DFT results

compound & space group & system & expt. & functional & remark & result \\
\hline
Ti3NbC2 & R-3m & - & - & DFT-r2SCAN & - & bulk modulus B 159 GPa \\
monoclinic C$_2$Cl$_4$F$_2$ & #14 & - & - & DFT-HSE06 & - & theoretical VBM–CBM gap 6.65 eV \\
cubic Ga$_4$As$_3$P & #215 & - & - & r²SCAN+rVV10 & - & volume 21.9 Å3/atom \\
rucklidgeite (PbBi$_2$Te$_4$) & #166 & - & formation enthalpy -168.5 kJ/mol (298 K) & r²SCAN+rVV10 & - & formation energy -0.33 eV/atom \\
orthorhombic InAsO$_3$ & #62 & - & - & DFT-r2SCAN & - & mass density 6.30 g/cm3; decomposition energy (negative if stable) 43 meV/atom; energy of cohesion 4.27 eV/atom \\
orthorhombic Y$_3$Ni & #62 & - & - & DFT-r2SCAN & - & volume 26.7 Å3/atom \\
anti-Ruddlesden-Popper Sr4P2O & I4/mmm & - & - & DFT-HSE06 & - & theoretical minimum vertical gap between the valence and conduction bands 1.98 eV; theoretical E$_g$ (with SOC) 1.90 eV \\
ScMo2O6 & P21/c & (20-1) surface & - & DFT-r2SCAN & - & surface energy σ 1.31 J/m2 \\
orthorhombic MnFe$_2$B$_4$ & #71 & - & - & DFT-r2SCAN & - & magnetic moment per atom 0.00 μB per atom \\
cubic V$_2$MoRu & #225 & - & - & DFT-r2SCAN & - & shear elastic modulus 123 GPa; modulus of elasticity in tension 319 GPa \\
YAg4Al2 & I4/mmm & - & - & DFT-r2SCAN & - & shear elastic modulus 37 GPa; modulus of elasticity in tension 98 GPa \\
CaFeO3 & P21/c & - & - & DFT-HSE06 & - & theoretical minimum vertical gap between the valence and conduction bands 1.48 eV; mass density 4.51 g/cm3; decomposition energy (negative if stable) 73 meV/atom \\
rhombohedral Nd$_5$Hf$_3$N$_8$ & #166 & - & - & DFT-r2SCAN & - & volume 14.6 Å3/atom \\
AgZn2AlS4 & I-42m & - & - & r²SCAN, quasi-harmonic to first order & - & average linear CTE at room temperature (r2SCAN) 6.9 ppm/K; r²SCAN mean coefficient of linear thermal expansion (CLTE) between 300 and 1000 K 7.8 ppm/K; average Grüneisen parameter at room temperature (r2SCAN) 0.85; r2SCAN thermal pressure coefficient at room temperature 1.53 MPa/K \\
orthorhombic Dy$_2$AlS & #63 & - & - & DFT-r2SCAN & 4f moments left out & magnetic moment per atom 0.00 μB per atom \\
Ba4AsS2 & Cmcm & (001) surface & - & DFT-r2SCAN & - & surface energy σ 0.39 J/m2 \\
monoclinic Cu$_2$CdGeSe$_3$S & #8 & - & - & DFT-HSE06 & - & theoretical VBM–CBM gap 1.05 eV \\
(3 1 0)-oriented A15 Mo$_3$Ir surface & - & - & - & DFT-r2SCAN & - & work function φ 4.40 eV \\
La3Ge2Si2 & C2/m & (11-2) surface & - & DFT-r2SCAN & - & work function φ 3.60 eV \\
antiperovskite Sr$_3$PN & #221 & - & - & r²SCAN+rVV10 & - & volume 25.4 Å3/atom \\
monoclinic LiAlAs$_2$O$_7$ & #5 & - & - & the RPA on formation and cohesion (on r²SCAN's orbitals) & - & atomisation energy per atom within the random phase approximation (RPA) 4.59 eV/atom; E$_f$ (RPA) -2.09 eV/atom \\
Zr4N3 & C2/m & compare: mixture & - & RPBE & - & V$_0$ (RPBE) 14.15 Å3/atom; energy of formation E$_f$ at the RPBE level -1.382 eV/atom \\
orthorhombic FeAlF$_5$ & #71 & - & - & r²SCAN+U & - & formation energy -3.29 eV/atom \\
antifluorite Mg2Sn & Fm-3m & - & shear modulus 34.2 GPa (Voigt average from measured stiffnesses) & DFT-r2SCAN & - & shear elastic modulus 36.5 GPa; modulus of elasticity in tension 86.7 GPa \\